Simulation summary

Q: What does r²SCAN+rVV10 on rev-vdW-DF2 geometries give for an ordered monolayer of the aminosilane C12H29NSi (O-H* + R-SiMe2(NMe2) → O-SiMe2R* + HNMe2, R = octyl) on hydroxylated α-Al2O3(1-102), with 4.1 terminal OH and 4.1 bridging OH per nm² (2.05 molecules per nm², 1 per cell) (remark: this kind of calculation missed its lab check; such changes were mostly too negative)?
A: The change in work function on coating (the step in the vacuum level, with no band bending) is 0.22 eV.

Task: estimate the BEEF-vdW on rev-vdW-DF2 geometries result for an ordered monolayer of the carboxylic acid C13H10O2 (R-COOH → RCOO* + H*, R = biphenyl-4-yl, H* on a surface anion) on unmodified ZrO2(-111) in the monoclinic phase (4.51 molecules/nm², 2 per cell) (remark: this kind of calculation missed its lab check; such changes were mostly too negative).
Answer: change in work function on coating (the step in the vacuum level, with no band bending) -1.87 eV